Within r²SCAN+rVV10, the (10-2) monoclinic MnSb2S4 surface (outermost layer S, subsurface S, S and Sb, from the bulk band edges) is found to have a valence band maximum below the vacuum level of 5.34 eV.
Li on Ca's site in Li2CaGeO4 [I-42m] (in the growth that favours it most) was studied in r²SCAN with HSE06 band edges (remark: further charges may be stable), where its defect formation energy at mid-gap equals 0.34 eV.
Within r²SCAN+rVV10 with HSE06 band edges, a silicon-on-nitrogen substitution (Si_N) in C9H10N4S2 [P-1] (Wyckoff position 2i (0.28, 0.49, 0.97)) is found to have a zero-phonon line energy E_ZPL for capture of a hole by the defect with charge -1 of 2.41 eV, a reorganization energy for hole capture by the q = -1 defect of 0.70 eV, a mean energy of the phonons coupled to hole capture by a centre of charge -1 of 73 meV, a classical activation energy for non-radiative capture of a hole by the defect with charge -1 of 1.03 eV, a luminescence band maximum for radiative capture of a hole by the defect with charge -1 of 1.71 eV and an emission FWHM at 300 K for hole capture in charge state -1 of 0.57 eV.
Within r2SCAN, the (100) Ti4P3 surface [I-43d] (outermost layer a half-occupied layer of Ti, subsurface P and, on the other side, outermost layer a half-occupied layer of Ti, subsurface 2 P) is found to have a mean specific surface energy of 1.55 J/m2 and an average tensile surface stress (τ_11 + τ_22)/2 of 1.1 N/m.
the (010) Ba5Mo2N7 surface [P-1] (outermost layer Ba, subsurface N) was studied in r2SCAN (remark: The ionisation energy lies outside the usual range, so it may be wrong), where its energy of the lowest unoccupied surface state below the CBM equals 0.50 eV and its isotropic surface stress f (tensile positive) equals -0.4 N/m.
The (101) surface of Ba2Zn [I4/mmm] (ending in Ba over Zn) was studied in r²SCAN+rVV10, where its electron work function equals 2.30 eV.
Within r²SCAN with HSE06 band edges, a hydrogen interstitial (H_i) in stannite-type copper zinc silicon sulfide is found to have a (+1/-1) CTL above the VBM of 1.18 eV and a (+1/-1) CTL below the CBM of 1.37 eV.
A neutral V vacancy in patronite VS4 [C2/c] (V-rich) was studied in r²SCAN+rVV10, where its formation energy E_f equals 4.29 eV.